Calculated properties

Ca2Ir2Sn2B (C2/m) by r2SCAN => interband ε2 (3 eV) 10, interband ε2 (5 eV) 7.1
BiCuNpO6 (P-31c) by r2SCAN shifted to the HSE06 gap => refractive index at long wavelengths 2.79, electronic permittivity 7.76, refractive index at 589 nm 3.64, birefringence at long wavelengths 0.018, birefringence at 589 nm 1.259, onset of direct absorption at 1 per μm 1.58 eV